Simulation summary

PBE gives $\mathrm{Hg_{Tl}}$ in Y$_3$TlZnP$_4$ (P$\bar{4}$3m, No. 215) (1 out of 4) a calculated max. energy gap near E$_F$ of 0.415 eV and a calculated gap between the highest occupied and lowest unoccupied levels of 0.000 eV.

MACE-MPA-0 (machine-learned potential) gives Ti$_3$Co$_3$GeSi$_2$ (P$\bar{6}$, No. 174) a V/N of 13.2 A^3/atom.